crystal	case	functional	remark	migration barrier of the pair of substitutional Si and a vacancy on Ir sites (along [-101]) [eV]	migration barrier of the pair of substitutional Si and a vacancy on Ir sites (along [1-21]) [eV]
in-plane Si diffusion at the Ir(111)/TiN(111) coincidence interface (Ti-terminated TiN)	domain-matched at 16:13 surface unit cells, 13.9° twist, TiN carrying strains of 0.8% and 0.8%	PBEsol	the same calculation in r2SCAN missed its lab check; an idealized interface; metastable, as the host can rebuild around the defect	2.13	2.13